Computed values

crystal & space group & system & theory & remark & result \\
\hline
copper(II) aluminate (CuAl2O4) & Fd-3m, #227 & iridium dopant on an aluminum site, 25% Ir substitution & r²SCAN+D3(BJ) & doubtful: the cells may differ in a second way, such as a distortion that only some of them made, so their differences needn't come from the stated change & density of states N(E) averaged over approximately EF ± 0.4 eV 0.342 states/eV per atom \\
BaMg7Al5 & Cm & neutral Al vacancy (next to 3 Al and 7 Mg), 26-atom cell & r2SCAN meta-GGA & - & density of states N(E) averaged over approximately EF ± 0.4 eV 0.372 states/eV per atom \\
GaRh7 & Fm-3m, #225 & zinc dopant on a gallium site, 1 out of 4 & r2SCAN meta-GGA & - & energy of substitution 0.64 eV \\
SrPdAgSi2 & I-4m2 & Ba substituting for Sr, 1 in 5 & r2SCAN meta-GGA & - & energy of substitution 0.48 eV \\
ZrTi4 & I4/m & (101) surface, 10.5 Å film & HSE06 hybrid DFT & - & density of states N(E) averaged over approximately EF ± 0.2 eV 0.998 states/eV per atom \\
AgPtZrMg & F-43m, #216 & tantalum dopant on a zirconium site, 1 out of 8 & HISS & - & density of states N(E) averaged over approximately EF ± 0.4 eV 0.480 states/eV per atom \\
GaNbZr(100) slab & P4/nmm, #129 & 3.8 Å thick film & r²SCAN+D3(BJ)-ATM & - & density of states N(E) averaged over approximately EF ± 0.2 eV 1.200 states/eV per atom \\
SnGe2Te3 & P3m1, #156 & neutral germanium monovacancy (site 2 of 2), 24-atom supercell, elemental reference states & mBEEF & doubtful: it includes the strain energy of another functional's geometry & defect formation energy 0.15 eV \\
AlInSe2 & Cm & - & rev-vdW-DF2 & - & E_form -0.63 eV per atom \\
MoZr3HfC5 & R3m, #160 & oxygen dopant on a carbon site (site 3 of 5), 1 out of 15 & r2SCAN meta-GGA & - & density of states N(E) averaged over approximately EF ± 0.4 eV 0.239 states/eV per atom \\
Zr2RuZn & P4/mmm & (110) surface, 4.6 Å film & TASK & - & density of states N(E) averaged over approximately EF ± 0.2 eV 0.926 states/eV per atom \\
Mo2VNb & Fm-3m, #225 & neutral antisite vanadium on the niobium sublattice, 32-atom host supercell & DFT (PBEsol) & - & density of states N(E) averaged over approximately EF ± 0.4 eV 0.749 states/eV per atom \\
Sn3AlCu4La2 & C222, #21 & zinc dopant on a tin site (4-fold site), 1 out of 9 & MACE-MPA-0 (machine-learned potential) & - & energy of substitution 0.55 eV \\
holmium oxide fluoride (HoOF) & R-3m, #166 & (0001) slab, 18.8 Å thick film & DFT (PBEsol) & - & ionization potential 5.29 eV \\
SnAu2SrSe2S2 & C2, #5 & - & PET-MAD-S 1.6 (machine-learned potential) & doubtful: it relaxed to a cell whose proportions differ from the given one's by over 8% & vt (polycrystal) 1.090 km/s; Debye temperature from elastic constants 120.6 K \\
ScLiC2O6 & R-3, #148 & - & DFT (PBEsol) & - & calculated width of the largest electronic gap close to EF 3.948 eV; calculated occupied-unoccupied gap 3.948 eV \\
CrTi3Te8 & R-3m, #166 & - & optB88-vdW & - & density of states N(E) averaged over approximately EF ± 0.4 eV 0.460 states/eV per atom; spin polarization near EF 15.34 %; largest local magnetic moment (spin contribution) 2.839 μB \\
Ga3In2AsSb4 & Cm, #8 & neutral antisite gallium on the indium sublattice (next to 3 As and 1 Sb), 30-atom supercell, elemental reference states & LAK & doubtful: it includes the strain energy of another functional's geometry & defect formation energy 0.00 eV \\
NiBiAsO5 & P-1 & Co substituting for Ni, 1 in 4 & r2SCAN meta-GGA & - & net magnetic moment of the simulation cell (spin only) 9 μB; largest local magnetic moment (spin contribution) 2.636 μB \\
InIr2Mg(110) slab & Fm-3m, #225 & 6.7 Å thick film & HSE06 hybrid DFT & - & density of states N(E) averaged over approximately EF ± 0.2 eV 0.288 states/eV per atom \\
Pd2Y3(100) slab & P4/mbm, #127 & 11.5 Å thick film & HISS & doubtful: it includes the strain energy of another functional's geometry & surface energy 1.19 J/m² \\
Zr4Hf2CN5 & Pmmm, #47 & oxygen dopant on a nitrogen site (site 1 of 3), 1 out of 20 & r²SCAN+D3(BJ) & - & density of states N(E) averaged over approximately EF ± 0.4 eV 0.304 states/eV per atom \\
HgCdSSe & P3m1, #156 & - & r2SCAN meta-GGA & doubtful: the gap is so narrow that the bands may be inverted & me* 0.04 m₀ \\
Pb2AgCu3Te6 & P1, #1 & - & DFT (PBEsol) & - & E_form -0.03 eV per atom \\